{"formula": "Ga2B2As2PSb", "sg": "P2", "xc": "r²SCAN", "mean B-site bond distance (CN = 4) [angstrom]": 2.184}
{"formula": "NbS2 (niobium disulphide)", "sg": "P63/mmc", "xc": "r²SCAN+D3(BJ)", "mean density of states in a window of roughly ±0.4 eV centred on EF [states/eV per atom]": 0.583}
{"formula": "Hf4AlSiC2", "sg": "P-6m2", "case": "lattice fixed to that of Ti4AlSiC2", "xc": "r²SCAN", "mean nearest-neighbour (NN) spacing [angstrom]": 2.300, "mean Hf-site bond distance (CN = 3) [angstrom]": 2.166}
{"formula": "indium tin oxide In4SnO8", "sg": "C2/m", "xc": "MS-PBEl", "calculated Eg [eV]": 1.49}
{"formula": "ilmenite magnesium metatitanate", "case": "under biaxial strain of +2% in the (11-20) plane", "xc": "BEEF-vdW", "E(ε) − E(0) [meV/atom]": 6.954, "mean biaxial stress (tension positive) [GPa]": 5.375}
{"formula": "TiNbSnC", "sg": "P-3m1", "xc": "r²SCAN", "basal-plane ρe-ph at 300 K [μΩ cm]": 15.94, "c-axis resistivity due to electron-phonon scattering at 300 K [μΩ cm]": 83.04, "λe-ph": 0.438, "electron mean free path λ (300 K) [nm]": 6.289}
{"formula": "Ba4Mg2PtAuSn4", "sg": "Imm2", "xc": "r²SCAN+SOC", "mean density of states in a window of roughly ±0.4 eV centred on EF [states/eV per atom]": 0.664}
{"formula": "intermetallic TaWRu3Co3", "sg": "P4mm", "xc": "HSE", "ΔHf [eV atom⁻¹]": 0.13}
{"formula": "BaP2O6 (barium metaphosphate)", "sg": "P-31m", "case": "lattice fixed to that of RaP2O6", "xc": "LDA", "calculated min. direct gap [eV]": 4.562}
{"formula": "intermetallic V3Zn6Al2Ga", "sg": "C2/m", "case": "at a pressure of 6 GPa", "xc": "BEEF-vdW", "mean density of states in a window of roughly ±0.4 eV centred on EF [states/eV per atom]": 0.395}
{"formula": "FeWB4", "sg": "Immm", "xc": "r²SCAN", "remark": "doubtful", "volume per atom [Å^3/atom]": 8.5}
{"formula": "YScCdAg", "sg": "F-43m", "xc": "LDA", "ΔHf [eV atom⁻¹]": -0.33}